Simulation summary

Q: What does r²SCAN+rVV10 give for a single Ru adatom on the W(110) surface whose outermost layer is one-quarter Sb (remark: the added element's arrangement is assumed)?
A: The nearest-neighbor W distance at the saddle point of the minimum-barrier hop is 2.23 Å, the height above the topmost atom of the clean surface at the saddle point of the lowest-barrier hop is 0.84 Å, the Bader charge at the saddle point of the lowest-barrier hop is -0.42 e and the absolute value of the Hirshfeld-projected spin moment on the adatom, easiest-hop TS is 0.00 μB.